First-principles data

- α-cristobalite SiO<sub>2</sub>(101) surface with 4.9 single silanol groups per nm², band of the antisymmetric Si-Cl stretch of Cl bonded to Si (2 modes per cell) at the reacting site after the step O-H* + Si(nPr)Cl3 → O-SiCl3* + C3H8, 1.6 nm² cell: r²SCAN+rVV10 (remark: such values missed their lab check in r2SCAN+rVV10; the product may have lower forms) harmonic wavenumber of the band's lowest mode 606 cm-1, harmonic wavenumber of the band's highest mode 617 cm-1
- otherwise H-covered Si(110), band of the Si-H stretch of SiH bonded to three Si (2 modes per cell) at the reacting site before the step SiH3* → SiH* + H2(g) (at two bonded surface atoms (Si-SiH3 and Si-H)), 1.3 nm² cell: r²SCAN+rVV10 harmonic wavenumber of the band's lowest mode 2142 cm-1, harmonic wavenumber of the band's highest mode 2158 cm-1, harmonic wavenumber (as seen by a field normal to the surface) 2154 cm-1, harmonic wavenumber (as seen by a field parallel to the surface) 2149 cm-1